Computed values

non-crystalline In–Ga–Zn oxide with [In]:[Ga]:[Zn] = 5:1:6, Zn atom (bonded to 5 O; to 4 O without the defect; 2.42 Å from the defect) at interstitial H (charge -1; as a hydroxyl; nearest metals Zn at 2.4 Å, Zn at 2.4 Å, Zn at 2.4 Å, Ga at 2.6 Å and In at 2.7 Å) | HSE06 on r²SCAN geometries (remark: such values missed their lab check; a learned potential made the glass; it may ionize in a larger cell; metals trap two of the electrons, and in HSE06 such forms are almost never as stable as charge +1; includes a lasting rearrangement of the glass) | zinc-67 quadrupolar coupling C_Q: 13.6 MHz
amorphous In-Zn oxide (In:Zn = 1:5), Zn atom (bonded to 4 O; 3.87 Å from the defect) at an O vacancy (charge +2; the missing O was bonded to 1 In and 3 Zn; nearest metals Zn at 2.2 Å, In at 2.3 Å, Zn at 2.3 Å, Zn at 2.5 Å and Zn at 3.3 Å) | DFT (r2SCAN) (remark: such values missed their lab check; a learned potential made the glass) | zinc-67 quadrupolar coupling C_Q: 23.8 MHz | ηQ: 0.69